Simulation summary

We ran BEEF-vdW on IrTi4Al5 (P4/mmm, no. 123) and found that its E_f is -0.5 eV/atom.
We ran r2SCAN on Sr2AuGa (Amm2, no. 38) and found that its bulk modulus B is 35 GPa.
When Hf4SnS4Se6 (P3m1, no. 156) is calculated with rev-vdW-DF2, the cell volume per atom is 24 Å^3/atom.
When 1T-VSe2 (at p = 0.5 GPa) is calculated with LDA, the net spin moment is 0.0 μB/atom.